Computed values

At the r2SCAN level, PdAg2F (P-6m2) shows a nearest-neighbour bond length d(Ag–F) of 2.46 Å and a nearest-neighbour bond length d(Pd–Ag) of 2.81 Å.